First-principles data

* PdAu (P3m1, trigonal): r²SCAN cell volume per atom 16 Å³/atom
* SnSi7 (I-42m, tetragonal), P = 4 GPa: PET-OMat-S (machine-learned potential) directionally averaged lattice thermal conductivity κL at 300 K 37.00 W/(m K), lattice thermal conductivity κ⊥ (normal to c) at 300 K 39.29 W/(m K), c-axis κ_lat at 300 K 32.41 W/(m K), isotropic average of the lattice thermal conductivity tensor at 300 K in the absence of isotopic disorder 39.96 W/(m K)
* Pt3Al (Pm-3m), -0.8% biaxial strain in the (110) plane: HISS+SOC DOS within ~0.2 eV of EF 0.460 states/eV per atom, Fermi-surface average of vF 4.331 10⁵ m/s, strain-induced change in total energy 2.205 meV atom⁻¹, average of the two in-plane principal stresses (tension taken as positive) -3.337 GPa
* Cs2Li2HfSe4 (C222): GGA-PBEsol harmonic average of the effective mass of holes over crystal directions 0.975 m_e, Voigt–Reuss–Hill shear modulus 10.93 GPa, VRH Young's modulus 26.99 GPa, polycrystalline Poisson's ratio ν (Hill average) 0.234, aggregate compressional wave velocity VP 2.602 km s⁻¹, transverse sound velocity vt of the polycrystalline aggregate 1.532 km s⁻¹
* Ga2CdS3Se (P1, triclinic): GGA-PBEsol effective mass of electrons 0.19 m_e
* BiSb3STe5 (Pm, monoclinic): r2SCAN+D3(BJ) enthalpy of formation -0.2 eV atom⁻¹
* Cd3STe2 (Imm2, orthorhombic): AM05 softest optical mode frequency at q = 0 (negative if unstable) 33.20 cm^-1
* Be3HgS3Se (R3m, rhombohedral): r²SCAN cell volume per atom 18 Å³/atom
* Ag2MgGeSe4 (I-4, tetragonal), uniaxial strain ε = -0.8% along [100]: HSE theoretical electronic band gap 1.6 eV
* AuSrBaP (F-43m, cubic): TM harmonic average of the effective mass of holes over crystal directions 0.238 m_e
* GaZn2V (P4/mmm, tetragonal): vdW-DF2 single-crystal elastic constant C13 52.91 GPa, single-crystal elastic constant C33 156.9 GPa, single-crystal elastic constant C44 59.03 GPa, polycrystalline Poisson's ratio ν (Hill average) 0.247, aggregate compressional wave velocity VP 4.910 km s⁻¹, transverse sound velocity vt of the polycrystalline aggregate 2.847 km s⁻¹
* InSc3N4 (I4/mmm, tetragonal), uniaxial strain ε = +1% along [001]: r²SCAN theoretical electronic band gap 1.0 eV